Computed values

[ωB97M-V//r²SCAN+rVV10] GaF3(01-12) at its fivefold site, reaction Ga(acnac)3* → Ga vacancy + Ga(acnac)3(g) (acnac = 4-iminopent-2-en-2-olate) at a top Ga atom (originally bonded to 5 F), 2.01 nm² cell (remark: not checked against measurements; a state may be metastable): energy change on desorption of the etch product = 4.52 eV
[rev-vdW-DF2//r²SCAN+rVV10] ScF3(100) surface at a six-coordinate site, reaction Sc(CO)* + 3 F* → Sc vacancy + ScF3(CO)(g) at a top Sc atom (originally bonded to 6 F), 1.62 nm² cell (remark: not checked against measurements; a state may be metastable; includes a rearrangement of the surface; the vacancy's form may be peculiar to r2SCAN+rVV10): energy change on desorption of the etch product = 4.00 eV
[rev-vdW-DF2//r²SCAN+rVV10] ZnF2(110), reaction Zn(OH)2* → Zn vacancy + Zn(OH)2(g) at a top Zn atom (originally bonded to 5 F), 1.65 nm² cell (remark: not checked against measurements): energy change on desorption of the etch product = 3.58 eV
[rev-vdW-DF2//r²SCAN+rVV10] β-ZrF4(100), reaction Zr(CH3COO)4* → Zr vacancy + Zr(CH3COO)4(g) at a top Zr atom (originally bonded to 6 F), 1.54 nm² cell (remark: not checked against measurements; a state may be metastable): energy change on desorption of the etch product = 3.30 eV
[r²SCAN+rVV10] F-covered monoclinic ZrO2(-111), 18.0 F atoms/nm², reaction Zr(CF3COO)4* → Zr vacancy + Zr(CF3COO)4(g) at a top Zr atom (originally bonded to 6 F; already out on the surface, 6.4 Å from its lattice site), in a rebuilt form of the surface, 1.33 nm² cell (remark: not checked against measurements; crowded by its periodic images; includes a rearrangement of the surface; the surface has many rebuilt forms, and lower ones may exist; the surface is metastable, as it has a lower form): energy change on desorption of the etch product = 4.81 eV
[rev-vdW-DF2//r²SCAN+rVV10] (10-10) LaCl3, reaction La(tfac)3* → La vacancy + La(tfac)3(g) (tfac = trifluoroacetylacetonate) at a top La atom (originally bonded to 8 Cl), 1.96 nm² cell (remark: not checked against measurements): energy change on desorption of the etch product = 3.60 eV
[rev-vdW-DF2//r²SCAN+rVV10] amorphous ZrF4, reaction Zr(C2H5)* + 3 F* → Zr vacancy + ZrF3(C2H5)(g) at a top Zr atom (originally bonded to 6 F), 1.39 nm² cell (remark: not checked against measurements; one site of one small amorphous model): energy change on desorption of the etch product = 2.53 eV
[ωB97M-V//r²SCAN+rVV10] α-AlF3(01-12) with one added AlF3 unit, reaction Al(acnac)2* + F* → AlF(acnac)2(g) (acnac = 4-iminopent-2-en-2-olate) at the added Al atom (originally bonded to 5 F), 1.92 nm² cell (remark: not checked against measurements): energy change on desorption of the etch product = 3.66 eV